Crystal	Symmetry	Case	Theory	Remark	Computed band gap [eV]	observed
NbPtAl2	P4/mmm	-0.75% uniaxial strain along [001]	hybrid DFT (HSE06)	-	0.0	-
trigonal Cd₅HgTe₆	No. 157	-	r²SCAN+D3(BJ)-ATM	-	0.9	-
Fe2BiSbO8	Immm	-	PBEsol+DMFT	-	0.8	-
rutile TiO2	P42/mnm	-	LC-ωPBE	-	8.8	band gap 3.0 eV (rutile, direct)
SiGe9	I-4m2	-	HISS	-	1.2	-
SnPtS4	P-3m1	+3% uniaxial strain along [1-100]	rev-vdW-DF2	-	0.3	-
trigonal Ga₂BP₃	No. 156	-	GW (G0W0@HSE06)	-	1.8	-
BaSrCaSeO6	F-43m	-	DFT (PBEsol)	-	2.5	-
tetragonal In₄SbPBi₂	No. 82	-	HSEsol	-	0.0	-
tetragonal AgTlI₂	No. 140	-	DFT (r2SCAN)	-	1.9	-
trigonal Ti₃Pt₃Pb₂Si	No. 156	in the unit cell of Ti₃Pt₃Ge₂Si	DD-RSH-CAM	-	1.1	-
anti-CdCl2-type yttrium hypocarbide	-	+1.6% biaxial (0001) strain at constant perpendicular cell length	DFT-LDA	-	0.0	unstrained Y2C (R-3m): band gap 0 eV (metallic, no gap)
hexagonal RbKNaP	No. 186	-	rVV10	-	0.2	-
cubic Nb₃Pd	No. 223	-	hybrid DFT (HSE06)	-	0.0	-
monoclinic Zn₂Si₂Bi₃Sb	No. 5	-	DFT (r2SCAN)	-	0.0	-
tetragonal Ag₂AuIn	No. 123	in the unit cell of Pd₂AuIn	hybrid DFT (HSE06)	-	0.0	-
cubic ZnCd₃S₄	No. 215	-	HISS	-	2.8	-
orthorhombic CsZn₂	No. 74	in the unit cell of CsHg₂	HSEsol+SOC	-	0.0	-
SiGe	P63mc	-0.5% biaxial strain in the (10-10) plane	hybrid DFT (HSE06)	-	1.0	Si0.5Ge0.5 (alloy, amorphous): optical gap 1.45 eV (film, hydrogenated a-Si,Ge:H, about 50 at.% Ge, glow discharge, Tauc plot)
tetragonal ZrAu₃	No. 139	-	HISS	-	0.0	-
TaRhCo	P63/mmc	+1.5% biaxial strain in the (0001) plane	rSCAN	-	0.0	-
rhombohedral Sn₃Ge₃C₄	No. 160	-	hybrid DFT (HSE06)	-	0.0	-
hexagonal VTe₂ (vanadium(IV) telluride)	No. 187	in the unit cell of MoTe₂	PBEsol+DMFT	-	0.0	-
trigonal Li₂HfN₂	No. 164	-	DFT-LDA	-	1.8	-
orthorhombic Nb₃Mo₂	No. 69	-	hybrid DFT (HSE06)	-	0.0	-
MgHgZnSe3	P3m1	-	r²SCANh	-	1.3	-
tetragonal AuH₄WNS₄	No. 82	-	DFT-LDA	-	1.3	-
orthorhombic In₃Ga₂P₅	No. 44	-	hybrid DFT (HSE06)	-	1.7	-
Ga5Al2As4Sb3	R3m	-	HSE12s	-	0.3	-
wurtzite CdSe	P63mc	at 6 GPa	WC	-	0.6	CdSe (hexagonal, P63mc) at ambient pressure: band gap 1.74 eV
tetragonal PdNi₂Ga	No. 123	-	HISS	doubtful: the cell isn't fully relaxed	0.0	-
trigonal ZnNbF₆	No. 149	-	DFT (PBEsol)	-	0.0	-